DFT results

## Al2CrNb3Si2 (P3m1)
DFT-PBEsol results
bulk modulus B: 139 GPa

## CaCdNb4O12 (C2/m), -1.5% uniaxial strain along [010], other dimensions held
PET-OMAD-S (machine-learned potential) results
energy relative to the unstrained structure: 2.346 meV per atom
uniaxial stress (tension positive): -3.935 GPa

## La3TiO4Cl5 (Pnma)
DFT-PBEsol results
directionally averaged hole effective mass (harmonic mean): 0.882 m0

## S2Sb9Se4 (P-1)
DFT (r2SCAN) results
heat of formation: -0.13 eV atom⁻¹